With LDA, we obtain for Be2PbSiP4 (No. 82) a N(E) within ~0.2 eV of E_F of 0.016 states/eV per atom. Calculations on LiLaNCl (No. 160) with PBEsol yield a bulk modulus B of 48 GPa.